Calculated properties

## (100) monoclinic BaZn<sub>3</sub>O<sub>4</sub> surface (P2<sub>1</sub>/m)
band alignment in G0W0 (on r2SCAN's bands) results
ionisation energy of the most stable surface (G₀W₀): 4.44 eV
depth of the G0W0 quasiparticle conduction band edge below the vacuum level: 0.67 eV

## orthorhombic Fe<sub>2</sub>CoSi<sub>3</sub> (Cmmm)
DFT (r2SCAN) results
bulk modulus: 238 GPa

## Tc3Si (C2/m), (10-2) surface, slab: large
DFT (r2SCAN) results
ΔE_N* (r2SCAN): -1.77 eV
ΔE_O* (r2SCAN): -1.31 eV
r2SCAN adsorption energy of N relative to that of O: -0.46 eV

## cubic HfTi<sub>7</sub>N<sub>8</sub> (Fm-3m)
DFT (r2SCAN) results
shear modulus: 194 GPa
Young's modulus: 477 GPa

## Ga3BAs4 (I-42m), interstitial H
the study of a defect (r2SCAN, against HSE06's band edges) results
defect formation energy for a midgap Fermi level, minimized over the allowed atomic chemical potentials: 1.65 eV

## Pb4Zr9N6 (R-3m), (0001) surface
DFT (r2SCAN) results
remark: on (0001), next to Pb
E<sub>a</sub>(H<sub>2</sub>O(g) dissociative adsorption, r2SCAN): 1.87 eV
DFT-r2SCAN reaction barrier for H<sub>2</sub>O dissociation from the adsorbed molecular precursor: 1.97 eV
energy of the H<sub>2</sub>O dissociation transition state with the r2SCAN functional: 1.87 eV
r2SCAN energy of H<sub>2</sub>O fragments coadsorbed on neighboring sites: 1.56 eV

## cubic Mg(OH)<sub>2</sub> (Fd-3m)
hybrid DFT (HSE06) results
theoretical minimum direct band gap: 5.42 eV

## rhombohedral Ca<sub>2</sub>PbZrO<sub>6</sub> (R-3)
DFT (r2SCAN) results
ε<sub>∞</sub> (r2SCAN): 4.09

## (110) monoclinic Mg<sub>2</sub>SnSiP<sub>4</sub> surface (Pc)
r2SCAN+rVV10 results
specific surface energy: 0.96 J m-2

## cubic Ca<sub>4</sub>IrIn (F-43m)
DFT-PBEsol results
total magnetic moment per atom: 0.00 Bohr magnetons per atom

## (100) orthorhombic IrB surface (Cmcm)
learned potential, on a structure that it relaxed and DFT didn't results
E<sub>ads</sub>(Si) from an ML potential on its own relaxed geometry without DFT relaxation: 0.61 eV

## trigonal Fe<sub>2</sub>Co<sub>3</sub>P (P-3m1)
DFT (r2SCAN) results
highest magnetic moment on any atom: 3.13 μ_B
μ<sub>0M</sub>: 1.98 T
modulus of the electron spin polarization P(E<sub>F</sub>): 56 %
E(lowest non-FM order) − E(FM): 111.7 meV per magnetic atom

## trigonal Mg<sub>5</sub>Ta<sub>4</sub>O<sub>15</sub> (P3c1)
hybrid DFT (HSE06) results
E<sub>f</sub>: -2.92 eV per atom

## monoclinic B<sub>2</sub>O<sub>3</sub> (C2/c)
evGW0 results
theoretical electronic band gap: 9.71 eV
experimental value: B2O3 (amorphous): optical gap 7.2 eV

## MnNiSi (Pnma)
DFT (r2SCAN) results
total magnetic moment per atom: 1.02 Bohr magnetons per atom
experimental value: saturation moment per atom 0.773 μB (300 K, at 20 kOe)

## (211) cubic RaTaO<sub>3</sub> surface (Pm-3m)
r2SCAN+rVV10 results
WF: 2.67 eV